DFT results

Calculations on Nb3V2Zn (Cmmm, No. 65) with LDA+SOC yield a density of states within about 0.4 eV of the Fermi level of 1.213 states/eV per atom.

With DFT-PBEsol, we obtain for HfPb2GeO8 (Imm2) (remark: doubtful: the gap is so narrow that the bands may be inverted) a hole mass (harmonic mean over directions) of 1.655 m_e.